First-principles data

NbWB [C2/m, no. 12]
functional: r²SCAN
net spin moment: 0.00 μB per atom

Ca₂HfZrN₄ [P2/m, no. 10]
functional: r²SCAN
net spin moment: 0.00 μB per atom